near-interface O vacancy with Cl incorporated in an amorphous Al₂O₃/bixbyite In₂O₃(001) stack, z = 5.2 Å into amorphous Al₂O₃, with z = 0 at interface 1 | HSE06 (remark: one site in one model; the defect moves or rebonds away from this site; not checked against measurements) | dissociation energy for release of a free Cl atom, defect charge q = +1 in both initial and final states: 3.22 eV | Cl binding energy Eb (free-atom reference, positive if bound, EF at the bixbyite In₂O₃ CBM): 3.22 eV
O vacancy with added Cl near the amorphous HfO₂/amorphous InGaZn₄O₇ interface, z = 0.6 Å into amorphous InGaZn₄O₇, with z = 0 at interface 1 | HSE06 (remark: one site in one model; a nearby site is lower; a lower state of another sort isn't counted; includes a wider rearrangement of the stack; a lower structure may be missing; not checked against measurements) | binding energy with respect to atomic Cl (positive = exothermic binding) at EF = EV of amorphous InGaZn₄O₇: 0.40 eV | binding energy with respect to atomic Cl (positive = exothermic binding) at EF = EV + Eg/2 of amorphous InGaZn₄O₇: 1.64 eV | dissociation energy for release of a free Cl atom, EF = E_CBM of a-InGaZn₄O₇: 2.87 eV
Ga dangling bond (backed by three As) with added Cl near the interface of Al2O3 on In0.5Ga0.5As(110), 0.8 Å into the In₀.₅Ga₀.₅As from interface 2, lower (110) face of In₀.₅Ga₀.₅As against Al₂O₃ | r²SCAN (remark: one site in one model; the site was built around H, so may be tight; a lower structure may be missing; the passivant also bonds to other atoms; includes a wider rearrangement of the stack; not checked against measurements) | dissociation energy for release of a free Cl atom, defect charge q = 0 in both initial and final states: 4.89 eV | Cl binding energy Eb (free-atom reference, EF at the In₀.₅Ga₀.₅As VBM, positive = bound): 3.98 eV | energy released on binding a free Cl atom with the Fermi level in the middle of the In₀.₅Ga₀.₅As band gap: 4.07 eV | energy released on binding a free Cl atom with the Fermi level at the bottom of the In₀.₅Ga₀.₅As conduction band: 4.17 eV
a regular Si-Si bond with added Cl near the interface of SiO2 on Si(001) (model 2), 1.9 Å into the Si from interface 1 | r²SCAN (remark: one site in one model; the passivant doesn't stay bonded at the defect; not checked against measurements) | chlorine binding energy referenced to the free atom for a Fermi level in the middle of the silicon band gap (positive when bound): 1.89 eV | BE relative to gas-phase atomic Cl (EC − EF = 0 in Si, positive = favorable binding): 2.27 eV
an O vacancy with added Cl near the interface of amorphous Al2O3 on amorphous InGaZnO4, 0.2 Å into the amorphous InGaZnO4 from interface 1 | r²SCAN (remark: one site in one model; a lower structure may be missing; not checked against measurements) | binding energy with respect to atomic Cl (positive = exothermic binding) at EF = EV of amorphous InGaZnO₄: 1.38 eV | binding energy with respect to atomic Cl (positive = exothermic binding) at EF = EV + Eg/2 of amorphous InGaZnO₄: 2.14 eV | dissociation energy for release of a free Cl atom, EF = E_CBM of a-InGaZnO₄: 2.89 eV